According to phonons alone in PBEsol, with the spins held in order, at 300 K, MnCo6As4 (P-6m2) has a phonon-limited mean free path of electrons at 300 K of 5.9 nm and a phonon-limited resistivity at 300 K of 64.01 μΩ cm.

At the phonons alone in PBEsol, with the spins held in order, at 300 K level, Gd2Mn2Ni5Cu3 (R3m) shows a phonon-limited mean free path of electrons at 300 K of 10.8 nm and a phonon-limited resistivity at 300 K of 33.11 μΩ cm.

According to phonons alone in PBEsol, with the spins held in order, at 300 K, FeNi2Pt (Cmcm) has a phonon-limited mean free path of electrons at 300 K of 44.2 nm and a phonon-limited resistivity at 300 K of 3.77 μΩ cm.

At the phonons alone in PBEsol, with the spins held in order, at 300 K level, L12 MnPt3 shows a phonon-limited mean free path of electrons at 300 K of 14.0 nm and a phonon-limited resistivity at 300 K of 7.65 μΩ cm.

At the phonons alone in PBEsol, with the spins held in order, at 300 K level, FeCoNi2 (Cmcm) shows a phonon-limited mean free path of electrons at 300 K of 59.2 nm and a phonon-limited resistivity at 300 K of 2.69 μΩ cm.

According to phonons alone in PBEsol, with the spins held in order, at 300 K, MnPt5 (Cmmm) has a phonon-limited mean free path of electrons at 300 K of 9.0 nm and a phonon-limited resistivity at 300 K of 10.89 μΩ cm.

At the phonons alone in PBEsol, with the spins held in order, at 300 K level, Fe3Co4 (P4/mmm) shows a phonon-limited mean free path of electrons at 300 K of 53.4 nm and a phonon-limited resistivity at 300 K of 2.81 μΩ cm.

At the phonons alone in PBEsol, with the spins held in order, at 300 K level, Mn6Co5Ge (Cmmm) shows a phonon-limited mean free path of electrons at 300 K of 11.7 nm and a phonon-limited resistivity at 300 K of 22.71 μΩ cm.

According to phonons alone in PBEsol, with the spins held in order, at 300 K, Fe3Pd5 (Cmmm) has a phonon-limited mean free path of electrons at 300 K of 68.2 nm and a phonon-limited resistivity at 300 K of 2.73 μΩ cm.

Experiment gives MnBi (P63/mmc) a resistivity of 55 μΩ cm (low-temperature phase, NiAs type, single crystal, 298 K). According to phonons alone in PBEsol, with the spins held in order, at 300 K, low-temperature phase MnBi (remark: relaxed again to a c axis 7% shorter than its try's) has a phonon-limited mean free path of electrons at 300 K of 10.3 nm and a phonon-limited resistivity at 300 K of 15.09 μΩ cm.

According to phonons alone in PBEsol, with the spins held in order, at 300 K, GdFeNi2 (Cm) has a phonon-limited mean free path of electrons at 300 K of 5.0 nm and a phonon-limited resistivity at 300 K of 64.39 μΩ cm.

At the phonons alone in PBEsol, with the spins held in order, at 300 K level, Ni8Pt (I4/mmm) shows a phonon-limited mean free path of electrons at 300 K of 53.5 nm and a phonon-limited resistivity at 300 K of 2.58 μΩ cm.

At the phonons alone in PBEsol, with the spins held in order, at 300 K level, 2H-AgNiO2 (P6_3/mmc) shows a phonon-limited mean free path of electrons at 300 K of 1.6 nm and a phonon-limited resistivity at 300 K of 149.30 μΩ cm.

According to phonons alone in PBEsol, with the spins held in order, at 300 K, Mn2As (P4/nmm) (remark: relaxed again to an a axis 7% shorter than its try's) has a phonon-limited mean free path of electrons at 300 K of 2.2 nm and a phonon-limited resistivity at 300 K of 169.01 μΩ cm.